First-principles data

We ran rVV10 on tetragonal SrWO4 (remark: doubtful) and found that its CBM effective mass is 2.86 m_e.
We ran rev-vdW-DF2 on GaB3N2P2 (space group P3m1) (on the lattice of AlB3N2P2) and found that its CBM effective mass is 0.34 m_e.
We ran PBE+D3(BJ) on Ga2SeS (space group P3m1) and found that its CBM effective mass is 0.17 m_e.
We ran BLYP on hexagonal BaHfSi3O9 (space group P-6c2) (+1.6% biaxial strain in (0001), no Poisson relaxation) and found that its CBM effective mass is 0.65 m_e.
We ran PBE on monoclinic TaNbO5 (space group P2_1/m) (+1.6% biaxial strain in (001), no Poisson relaxation) and found that its CBM effective mass is 0.71 m_e.
We ran LDA on trigonal Mg2ZnO3 (space group P-3m1) (+3% biaxial strain in (0001), no Poisson relaxation) and found that its CBM effective mass is 0.30 m_e.
When SiGe9 (space group Imm2) is calculated with PBEsol (remark: doubtful: the gap is so narrow that the bands may be inverted), the CBM effective mass is 0.11 m_e.
We ran vdW-DF-cx on trigonal Sc2Ge2Se5 (space group P-3m1) and found that its CBM effective mass is 0.26 m_e.